Calculated properties

Crystal	Case	Method	Thermopower at 600 K for a doping level of 1e+18 cm⁻³ [uV/K]	Thermopower at 600 K for a doping level of 1e+19 cm⁻³ [uV/K]	Thermopower at 600 K for a doping level of 1e+20 cm⁻³ [uV/K]	Thermopower at 600 K for a doping level of 1e+21 cm⁻³ [uV/K]
o-SiP	holes	HSE06+SOC	635	437	245	85